Simulation summary

Within DFT (r2SCAN), a Co substitutional on Cu (Co(Cu)) in Ba2CuO3 in Immm (1 out of 5) is found to have an energy of substitution of -0.87 eV.